| Compound | Symmetry | Case | Functional | Remark | Result |
|---|---|---|---|---|---|
| Ca6SiGeN2 | Fm-3m | - | PBEsol | - | formation energy -0.76 eV per atom |
| Mg4TeSe3 | #160 | arsenic dopant on a selenium site (As_Se) (site 1 of 3), at a (0001) biaxial strain of -3% (ordered structure's axes), site fraction 1/12 | r2SCAN | doubtful: it includes the strain energy of another functional's geometry | ΔE_sub 2.90 eV |
| Zr2SO3 | #31 | - | r2SCAN | - | average distance from S to its 3 nearest neighbors 2.633 Å |
| CdZn3O4 | Pm | - | r2SCAN | - | volume 12.9 Å³ per atom |